Computed values

Task: estimate the r2SCAN+rVV10 result for the band of the bend of OH bonded to La and Si (one mode per cell) at the reacting site after the step La-O-H* + Hf(NMe2)4 → La-O-Hf(NMe2)3* + HNMe2 (earlier: LaCp3 binds at O-H and loses Cp as CpH, then H2O replaces the grafted group's Cp with OH, releasing CpH (twice)) on Q³ α-cristobalite SiO₂(101) surface (4.9 SiOH nm⁻²) (lateral cell size 1.6 nm²) (remark: such values missed their lab check in r2SCAN+rVV10; other bonds also changed, which the equation doesn't show; the product may have lower forms).
Answer: harmonic vibrational frequency 1011 1/cm